Ni4Si2Ta3 in Cmcm; r2SCAN; bulk modulus K: 245 GPa
I12NaOsSc6 in R-3; r2SCAN; bulk modulus K: 15 GPa
IrO6Sr4 in R-3c; r2SCAN+rVV10; bulk modulus K: 111 GPa
Ir3NaSi3Th in P4/nmm; r2SCAN+rVV10; bulk modulus K: 112 GPa